{"compound": "MgCN₂", "space_group": "Pnma", "system": "P on the N site (P_{N}) (site 2 of 2), 1 in 16", "method": "DFT-HSE06", "unit-cell parameter a [angstrom]": 11.30, "unit-cell parameter b [angstrom]": 3.300, "unit-cell edge length c [angstrom]": 4.829, "average nearest-neighbor distance at the doped site [angstrom]": 1.617, "volumetric strain based on volume per atom [%]": 6.006}
{"compound": "Pb₃O₄", "space_group": "Pbam", "system": "Cd on the Pb site (Cd_{Pb}) (site 2 of 2), 1 in 12", "method": "DFT-r2SCAN", "unit-cell parameter a [angstrom]": 6.916, "unit-cell parameter b [angstrom]": 9.935, "unit-cell edge length c [angstrom]": 3.461, "mean dopant-site bond length (CN = 6) [angstrom]": 2.596, "volumetric strain based on volume per atom [%]": -0.337}
{"compound": "GeBi4Te7", "space_group": "P-3m1", "method": "r2SCAN+rVV10", "unit-cell parameter a [angstrom]": 4.357, "unit-cell edge length c [angstrom]": 24.44, "measured": "a = 4.36 Å (GeSb4Te7 type, trigonal)"}
{"compound": "Cd2Hg2SSe3", "space_group": "R3m", "system": "Br substituting for Se (next to 3 Cd and 1 Hg), 1 in 12", "method": "DFT-r2SCAN", "unit-cell parameter a [angstrom]": 4.346, "unit-cell edge length c [angstrom]": 42.55, "mean dopant-site bond length (CN = 4) [angstrom]": 2.986, "volumetric strain based on volume per atom [%]": 2.116}
{"compound": "Ti₃Ni₄", "space_group": "R-3", "system": "Y on the Ti site (Y_{Ti}), 1 in 12", "method": "DFT-r2SCAN", "unit-cell parameter a [angstrom]": 11.29, "unit-cell edge length c [angstrom]": 5.045, "mean dopant-site bond length (CN = 10) [angstrom]": 2.789, "volumetric strain based on volume per atom [%]": 3.066}
{"compound": "UCo₃", "space_group": "C2/m", "method": "DFT-r2SCAN", "unit-cell parameter a [angstrom]": 8.192, "unit-cell parameter b [angstrom]": 4.730, "unit-cell edge length c [angstrom]": 8.407}
{"compound": "CdHg₂ZnS₄", "space_group": "P3m1", "method": "DFT-HSE06", "unit-cell parameter a [angstrom]": 4.087, "unit-cell edge length c [angstrom]": 13.45, "ρ_calc [g/cm³]": 6.036, "average nearest-neighbor distance [angstrom]": 2.478, "shortest interatomic contact [angstrom]": 2.347}
{"compound": "GaNbO₄", "space_group": "Pnc2", "method": "DFT-HSE06", "unit-cell parameter a [angstrom]": 4.911, "unit-cell parameter b [angstrom]": 4.645, "unit-cell edge length c [angstrom]": 5.579, "ρ_calc [g/cm³]": 5.915, "average nearest-neighbor distance [angstrom]": 1.907, "shortest interatomic contact [angstrom]": 1.870}
{"compound": "rock-salt AlN", "system": "Se on the Al site (Se_{Al}), 1 in 27", "method": "DFT-r2SCAN", "unit-cell parameter a [angstrom]": 4.071, "mean dopant-site bond length (CN = 6) [angstrom]": 2.162, "volumetric strain based on volume per atom [%]": 2.448}
{"compound": "BaHfAs2", "space_group": "P63/mmc", "method": "DFT-r2SCAN", "unit-cell parameter a [angstrom]": 4.064, "unit-cell edge length c [angstrom]": 14.76}
{"compound": "rock-salt NbC", "system": "Cr on the Nb site (Cr_{Nb}), 1 in 16", "method": "DFT-r2SCAN", "unit-cell parameter a [angstrom]": 4.469, "mean dopant-site bond length (CN = 6) [angstrom]": 2.194, "volumetric strain based on volume per atom [%]": -0.863}
{"compound": "YPt₂Ge", "space_group": "Pnma", "method": "DFT-r2SCAN", "unit-cell parameter a [angstrom]": 7.358, "unit-cell parameter b [angstrom]": 7.049, "unit-cell edge length c [angstrom]": 5.623}
{"compound": "Lu2Si2O7", "space_group": "C2/m", "system": "Pt substituting for Si, 1 in 6", "method": "DFT-HSE06", "unit-cell parameter a [angstrom]": 6.670, "unit-cell parameter b [angstrom]": 8.867, "unit-cell edge length c [angstrom]": 4.915, "mean dopant-site bond length (CN = 4) [angstrom]": 1.920, "volumetric strain based on volume per atom [%]": 2.651}
{"compound": "RhAs", "system": "(100) slab, about 11 Å thick", "method": "DFT-PBEsol", "unit-cell parameter a [angstrom]": 3.609, "unit-cell parameter b [angstrom]": 6.057, "average nearest-neighbor distance [angstrom]": 2.422, "distance between the outermost atomic planes [angstrom]": 10.43}
{"compound": "Sn₃O₄", "space_group": "P2₁/c", "method": "rVV10", "unit-cell parameter a [angstrom]": 8.290, "unit-cell parameter b [angstrom]": 4.961, "unit-cell edge length c [angstrom]": 5.875}
{"compound": "Ga₂Ti₂O₇", "space_group": "P2₁/c", "method": "DFT-HSE06", "unit-cell parameter a [angstrom]": 5.208, "unit-cell parameter b [angstrom]": 9.877, "unit-cell edge length c [angstrom]": 5.512}